Task: estimate the r²SCAN+U result for Sr2MnSn2O8 (space group C2/m).
Answer: formation energy -2.40 eV atom⁻¹

Q: What does r²SCAN give for Al2(SeO3)3 (space group P63/m)?
A: The hull distance is 0.0 meV atom⁻¹, the E_coh is 4.57 eV atom⁻¹ and the crystallographic density D_x is 3.90 g/cm3.

Q: What does r²SCAN give for BaIrCuAl5 (space group Imm2)?
A: The bulk resistivity at room temperature is 19.0 uOhm cm.

Task: estimate the HSE06 + spin-orbit coupling result for electrons in SrSc2O4 (space group Cmcm).
Answer: Seebeck coefficient (1e+18 cm⁻³ doping, 600 K) -554 μV/K, Seebeck coefficient (1e+19 cm⁻³ doping, 600 K) -357 μV/K, Seebeck coefficient (1e+20 cm⁻³ doping, 600 K) -172 μV/K and Seebeck coefficient (1e+21 cm⁻³ doping, 600 K) -52 μV/K